compound; system; theory; remark; Ga 2p XPS binding energy shift vs. the mean over Ga atoms in the defect-free film [eV]
low-density a-InGaZnO4 model with ρ = 4.75 g·cm⁻³; "Ga atom (neighbours O at 1.81, 1.87, 1.90 and 1.93 Å; nearest metal Zn at 2.94 Å; 3.75 Å from the defect) at an O vacancy (charge +2; the missing O was bonded to 1 In and 2 Ga; nearest metals In at 2.0 Å, Ga at 2.7 Å, Ga at 3.0 Å, Ga at 3.2 Å and Ga at 3.7 Å)"; HSE06 ΔSCF on r²SCAN geometries; "not checked against measurements; a learned potential made the glass; includes a lasting rearrangement of the glass; without the cell's charged background, about 0.2 eV higher per unit of positive charge"; 0.03